- monoclinic HfO₂ (P2₁/c), Al on the Hf site next to Ti on the Hf site, charge 0, spin 1/2, about C1 symmetry, nucleus: Hf with 7 O at 2.02 to 2.26 Å, 2.26 Å from the atom with the most spin: r2SCAN on HSE06 geometries (remark: a lower, rearranged state exists; the isotropic part lacks core polarization) isotropic hyperfine coupling constant of ¹⁷⁷Hf -16.8 MHz, ¹⁷⁷Hf anisotropic hyperfine parameter b (A∥ = a + 2b) -0.81 MHz
- ordered Hf₀.₅Zr₀.₅O₂ (Pc), W on the Hf site, polar orthorhombic phase, Hf and Zr in alternate (001) planes, charge -1, spin 3/2, about C1 symmetry, nucleus: Hf with 7 O at 2.04 to 2.24 Å, 3.42 Å from the atom with the most spin: PBEsol on HSE06 geometries (remark: hardly checked against measurements for such a metal; the isotropic part lacks core polarization) isotropic hyperfine coupling constant of ¹⁷⁷Hf 5.47 MHz, ¹⁷⁷Hf anisotropic hyperfine parameter b (A∥ = a + 2b) 0.19 MHz
- HfSiO4 (I41/amd), Al on Si's site next to Y on Hf's site, charge -1, spin 1/2, about Cs symmetry, nucleus: Hf with 8 O at 2.02 to 2.30 Å, 4.47 Å from the atom with the most spin: PBEsol on HSE06 geometries (remark: the isotropic part lacks core polarization) isotropic hyperfine coupling constant of ¹⁷⁷Hf -2.25 MHz, ¹⁷⁷Hf anisotropic hyperfine parameter b (A∥ = a + 2b) -0.08 MHz